Simulation summary

Crystal	Space group	System	Theory	Remark	Emission width at 0 K (electron capture at charge 0) [eV]
monoclinic ZrO2	P21/c	Pd on Zr's site, net spin 0 μB at charge 0 and 1 μB at charge -1	DFT-r2SCAN	such values missed their lab check	0.57